First-principles data

We ran r2SCAN+rVV10 on La4SiTe2Se (space group P2/m) and found that its maximum ρλ over the transport axes is 34.3 ×10⁻¹⁶ Ω m².
When KPt4Ge4 (space group I422) is calculated with r2SCAN, the density of electronic states at ε_F is 0.14 per eV per atom.
When AmOF (space group R-3m) is calculated with HSE06, the calculated energy band gap is 3.52 eV.
When BaFePuO6 (space group P-31c) is calculated with r2SCAN+U, the energy above the convex hull is 80 meV/atom, the density ρ is 6.16 g/cc and the formation energy per atom including spin-orbit coupling is -2.549 eV per atom.
We ran r2SCAN on Cu4Zn4Al (space group I4/mmm) and found that its copper 3d occupation number per atom is 9.8, its normalized first moment of the occupied Cu 3d projected density of states about E_F is -3.45 eV, its zinc 3d occupation number per atom is 10, its normalized first moment of the occupied Zn 3d projected density of states about E_F is -8.03 eV, its aluminum 3p occupation number per atom is 3.4 and its normalized first moment of the occupied Al 3p projected density of states about E_F is -4.31 eV.
When Ag2Au2Bi (space group C2/m) is calculated with r2SCAN, the volume is 19.8 Å³/atom.
We ran r2SCAN on Nb3Ru4Zn (space group P4/mmm) and found that its minimum niobium–ruthenium bond distance d_min is 2.69 Å and its minimum ruthenium–zinc bond distance d_min is 2.69 Å.
We ran r2SCAN on Ta2VMo (space group Fm-3m) and found that its tantalum 5d occupation number per atom is 4.0, its normalized first moment of the occupied Ta 5d projected density of states about E_F is -2.12 eV, its vanadium 3d occupation number per atom is 3.8, its normalized first moment of the occupied V 3d projected density of states about E_F is -1.59 eV, its molybdenum 4d occupation number per atom is 5.4 and its normalized first moment of the occupied Mo 4d projected density of states about E_F is -2.12 eV.
When Ni2Pt6Zn (space group P42/mnm) is calculated with r2SCAN, the maximum ρλ over the transport axes is 11.8 ×10⁻¹⁶ Ω m² and the degree of transport spin polarisation is -13 %.
When Ag2SeS (space group Cm) is calculated with r2SCAN, the absorption cross section per particle volume (C_abs/V) for a small sphere immersed in water, 400 to 700 nm is 43 μm²/μm³ and the absorption cross section per particle volume (C_abs/V) for a small sphere immersed in water, 700 to 1350 nm is 4.4 μm²/μm³.
We ran r2SCAN on La2ZrRh4As3 (space group P-4m2) and found that its E_f is -1.08 eV per atom.
We ran r2SCAN+rVV10 on Cu3TiTe4 (space group P-43m) and found that its density of electronic states at ε_F is 0.86 per eV per atom.